First-principles data

| Formula | Space group | Case | Theory | Remark | Result |
|---|---|---|---|---|---|
| reaction Ru(C6H6)(chd)* → Ru(chd)* + C6H6* on Al-terminated RuAl(100) precovered with 16.1 H per nm² | - | 1.61 nm² cell, chd: 1,3-cyclohexadiene | rev-vdW-DF2 | this method missed its lab check on clean surfaces' barriers; any barrier to entering the layer is left out; DFT didn't follow the whole path | transition-state energy referenced to the vapour-phase reactant -0.44 eV |
| rhombohedral barium titanate | - | substitutional Au on the Ti site | G₀W₀@r²SCAN + r²SCAN relaxation energies | spin-orbit coupling matters here, and is left out; less sure for a partly filled d or f shell; the host's gap is unsure; not converged with the cell's size; not checked against measurements | (3−/2−) thermodynamic transition level above the valence band edge 2.89 eV |
| a free-standing (011) film of 8 cation layers cut from polar orthorhombic (Pca21) Hf0.5Zr0.5O2 | - | polar axis c, Hf and Zr in alternate planes, with 1 HCl taken up on each face per 37 Å² cell | r²SCAN+rVV10 | not checked against measurements; it may have no barrier to the lower form; sensitive to the arrangement of H; only metastable; the k-mesh can miss a band edge | IE (positive polar face) 6.24 eV; electron affinity (EA) on the face with positive polarisation charge 3.36 eV |
| AbA–BcB–AbA–CaC–AbA–BcB-stacked 6-layer MoS2 slab | - | registry given bottom first, anions in caps | HSE06 on r²SCAN+rVV10 geometries | not checked against measurements | VBM weight on layer 6 from the bottom 2 %; EC(K) − E_vac,top -4.320 eV; proportion of the conduction-band-edge state localised in layer 1 from the bottom 0.00 %; proportion of the conduction-band-edge state localised in layer 2 from the bottom 0.00 %; proportion of the conduction-band-edge state localised in layer 3 from the bottom 0.00 %; proportion of the conduction-band-edge state localised in layer 4 from the bottom 100 % |
| zircon-type ZrSiO4 | - | As in an interstitial position | DD-RSH-CAM | a lower state may be missing; this method missed its lab check | most positive stable charge state 5 e |
| gaseous MoO2EtCl | - | name: chloro(ethyl)dioxomolybdenum | binary-encounter-Bethe (BEB) theory on G0W0 levels//ωB97X-D3(BJ) | not checked against measurements | electron collisional ionisation rate coefficient in a Maxwellian plasma with kT_e = 2 eV 2.1e-16 m³/s; electron collisional ionisation rate coefficient in a Maxwellian plasma with kT_e = 3 eV 2.3e-15 m³/s; electron collisional ionisation rate coefficient in a Maxwellian plasma with kT_e = 5 eV 1.8e-14 m³/s; electron collisional ionisation rate coefficient in a Maxwellian plasma with kT_e = 10 eV 1e-13 m³/s |
| HCHO* → CH2* + O* on Ir(100) | - | - | harmonic transition-state theory on rev-vdW-DF2 | this method missed its lab check on barriers | base-10 logarithm of the forward reaction rate constant in s⁻¹ at 200 °C 4.6; base-10 logarithm of the forward reaction rate constant in s⁻¹ at 300 °C 6.2; base-10 logarithm of the forward reaction rate constant in s⁻¹ at 400 °C 7.3; log10 kb (s⁻¹ per site, unit coverages) at 300 °C 4.1; log10 of the reactive sticking coefficient at 300 °C 0.0 |
| AlN(10-10) with coadsorbed NH2 and H, one on each first-layer Al and N atom, respectively | - | Cl atom (bonded to Si; accepting an H bond from N; one of 2 alike) of intact adsorbed SiH2Cl2, areal coverage of 1.08 per square nanometer | r²SCAN ΔSCF on r²SCAN+rVV10 geometries | its lab check passed, but had no case like this; partly dissociated, with a bond stretched by over 18% | Cl 2p3/2 binding energy (referenced to the vacuum level of the adsorbate-free surface, calibrated to one measured line) 201.69 eV |
| SiH3Cl* → SiH3* + Cl* on I-precovered, Si-terminated TaSi2(10-12) (6.5 I/nm²) | - | in-plane cell area 1.53 nm² | harmonic transition-state theory on r²SCAN+rVV10//rev-vdW-DF2 | the same calculation in rev-vdW-DF2 missed its lab check on clean surfaces' barriers; the surface itself rearranges; an adsorbed state may be short-lived; the barrier may be far too high, as the path may not begin at the reactant's lowest pose; the search may have missed a lower arrangement of the layer | base-10 logarithm of the forward reaction rate constant in s⁻¹ at 200 °C -8.8; base-10 logarithm of the forward reaction rate constant in s⁻¹ at 300 °C -5.4; base-10 logarithm of the forward reaction rate constant in s⁻¹ at 400 °C -3.1 |
| amorphous Ga2O3 | - | O atom (bonded to 3 Ga; 2.48 Å from the defect) at an O vacancy holding one H (charge -1; as H on metal; the missing O was bonded to 3 Ga; nearest metals Ga at 2.0 Å, Ga at 2.0 Å, Ga at 2.6 Å, Ga at 2.7 Å and Ga at 3.0 Å) | LAK on r²SCAN geometries | such values missed their lab check; a learned potential made the glass; metals trap two of the electrons | C_Q(¹⁷O) 4.38 MHz |
| substitutional Zn on the W site in amorphous W2C | - | averaged over sites | PBEsol on r²SCAN geometries | not checked against measurements; a learned potential made the glass; only 1 site gave a value; sites were chosen for an easy hop of the host's atom | energy gained on bringing a W vacancy from far away to a neighbouring site -1.13 eV; migration barrier into a neighboring W vacancy 0.52 eV; activation energy of the vacancy hop relative to that of W itself (difference in barriers minus vacancy binding) 0.70 eV |
| monoclinic hafnium oxide | P21/c | vacancy–Zr defect pair (Va_{O}–Zr_{Hf}), charge -1, spin 1/2, on the O site with 4 Hf at a mean 2.20 Å, about C1 symmetry, nucleus: Hf with 6 O at 2.08 to 2.21 Å, 3.27 Å from the atom with the most spin | r²SCAN on HSE06 geometries | hardly checked against measurements for such a metal; the orbital term is left out, and may be large; the isotropic part lacks core polarization | ¹⁷⁷Hf isotropic hyperfine parameter a_iso -24.7 MHz; ¹⁷⁷Hf anisotropic hyperfine parameter b (A∥ = a + 2b) 5.38 MHz |
| an intermediate of the gas-phase ligand exchange Ir(CH3)F5 + Al(CH3)3 → Ir(CH3)2F4 + Al(CH3)2F | - | quartet, whose only reacting bonds are the old Ir-F and the new Al-F | r²SCAN-D4//ωB97X-D3(BJ) | not checked against measurements; strong spin-orbit coupling is left out | H_rel (298 K, separated reactants as zero) -256.5 kJ mol⁻¹ |
| interstitial H in amorphous In-La oxide (In:La = 5:1) | - | mean over sites, Fermi level at the conduction band minimum, against ½H2 | DD-PBE0 | a learned potential made the glass; not checked against measurements; some of its traps are shallow in r2SCAN, and may ionise in a larger cell | formation energy at charge -1 0.20 eV |
| vacant Al site close to the coherent, pseudomorphic Al0.5Ga0.5N/GaN(0001) interface | - | 1.0 Å into the Al0.5Ga0.5N from interface 2, the N-face (000-1) of GaN against Al0.5Ga0.5N, site bonded to 4 N | hybrid DFT (HSE06) | one site in one model; the defect moves or rebonds away from this site; this method missed its lab check | a_iso (14N, atom with the most spin, q = +2) 53.3 MHz |
| N on O's site near the interface of Al2O3 on GaN(0001) | - | 4.7 Å into the amorphous Al2O3 from interface 1, the Ga face, (0001), of GaN against Al2O3, at a site bonded to 3 Al | HISS | one site in one model; the same calculation in HSE06 missed its lab check | defect transition level (+1/0) above EV of GaN 0.28 eV; defect transition level (0/-1) above EV of GaN 1.56 eV |
| reaction Ru(chd)(CO)3* → Ru(chd)(CO)2* + CO* on Ru/Si-terminated CsCl-type RuSi(110) | - | chd: 1,3-cyclohexadiene | harmonic transition-state theory on optB88-vdW//rev-vdW-DF2 | the same calculation in rev-vdW-DF2 missed its lab check on barriers | base-10 logarithm of the forward reaction rate constant in s⁻¹ at 400 °C 10.4; log10 kb (s⁻¹ per site, unit coverages) at 300 °C -0.4; log10 of the reactive sticking coefficient at 300 °C 0.0 |
| NH2/H-terminated Si(100)-(2×1) (one of each per dimer, all NH2 on the same side of the dimer row) | - | surface N atom (bonded to 2 H, and to C of the adsorbate; 0.8 Å above the adsorbate-free surface's top heavy atom; one of 2 alike) beside reacted hexafluorobutadiene (turned into C4H4F6N2 (with H4N2 from the slab, on Si)), areal coverage of 0.85 per square nanometer | HSE06 ΔSCF on r²SCAN+rVV10 geometries | its lab check passed, but had no case like this; other products may be lower | N 1s binding energy (referenced to the vacuum level of the adsorbate-free surface, calibrated to one measured line) 404.21 eV |
| O dangling bond (backed by one Si) with added F near the interface of SiO2 on Si(001) | - | 4.0 Å into the a-SiO2 from interface 1 | hybrid DFT (HSE06) | one site in one model; the site was built around H, so may be tight; a lower structure may be missing; the passivant doesn't stay bonded at the defect; the defect moves or rebonds away from this site; not checked against measurements | reaction energy ΔE for passivation with a reservoir of F2 molecules (Fermi level in the middle of the silicon band gap, negative when exothermic) -1.08 eV; defect passivation energy with HF as the reactant and 1/2 H2 as the byproduct (Fermi energy at the center of the silicon bandgap, negative if exothermic) 1.82 eV |
| bare amorphous Al2O3 | - | surface O atom (bonded to 2 Al, and to B of the adsorbate; 0.3 Å below the adsorbate-free surface's top heavy atom) beside intact adsorbed BCl3, coverage 0.90 per nm² | r²SCAN ΔSCF on r²SCAN+rVV10 geometries | its lab check passed, but had no case like this; one small patch, and a learned potential made the glass; at best metastable, as a reacted form is lower; a bond of the surface opens | O 1s binding energy (referenced to the vacuum level of the adsorbate-free surface, calibrated to one measured line) 538.12 eV; O 1s binding energy shift relative to the substrate peak 1.25 eV; initial-state component of the O 1s binding energy shift with respect to the substrate line 1.12 eV; final-state (screening) contribution to the O 1s binding energy shift from the substrate line 0.13 eV |
| near-interfacial O_i defect in an a-HfO2/a-In3GaZn2O8 stack | - | 0.8 Å into the amorphous HfO2 from interface 2, bonded to 3 Hf + 1 Zn at charge 0, bonded to 3 Hf + 1 Zn at charge -2, Fermi level at the VBM of amorphous In3GaZn2O8, against O2 molecules | DFT (r2SCAN) | one site in one model; not checked against measurements | formation energy of the defect with charge q = 0 0.71 eV; formation energy of the defect with charge q = -1 1.76 eV; formation energy of the defect with charge q = -2 2.64 eV |
| amorphous phase of In-Ga-Zn-O with 3:1:1 cation stoichiometry | - | O atom (bonded to 4 In; 2.68 Å from the defect) at an O vacancy holding two H (charge +2; as one H on metal and a hydroxyl; the missing O was bonded to 3 In and 1 Zn; nearest metals In at 2.1 Å, In at 2.2 Å, Zn at 2.7 Å, In at 2.7 Å and Zn at 2.9 Å) | DFT (r2SCAN) | such values missed their lab check; a learned potential made the glass | C_Q(¹⁷O) 2.82 MHz; electric field gradient asymmetry parameter 0.51 |
| Cl-doped γ-InSe (space group R3m), 2% Cl on the Se sublattice, 3.4×10²⁰ cm⁻³ | - | bulk layered crystal, charge-neutral dopants in a periodic supercell, site adjacent to 3 In (upper half of its layer in z), lattice of the undoped host from r2SCAN+rVV10, spin-orbit omitted | TASK on r²SCAN+rVV10 geometries | the same calculation in HSE06 missed its lab check | rigid-band optical mass m*_opt along c of the undoped crystal at matched electron density 0.358 m0; optical effective mass normal to c of the undoped host at the same electron density in the rigid-band approximation 0.364 m0 |
| amorphous phase of In-Ga-Zn-O with 2:1:2 cation stoichiometry | - | O atom (bonded to 2 In and 1 Zn; 3.15 Å from the defect) at interstitial H (charge -1; as a hydroxyl; nearest metals Zn at 2.5 Å, In at 2.7 Å, In at 2.8 Å, In at 3.0 Å and Zn at 3.1 Å) | DFT (r2SCAN) | such values missed their lab check; a learned potential made the glass; metals trap two of the electrons, and in HSE06 such forms are almost never as stable as charge +1; includes a lasting rearrangement of the glass | C_Q(¹⁷O) 4.33 MHz; electric field gradient asymmetry parameter 0.89 |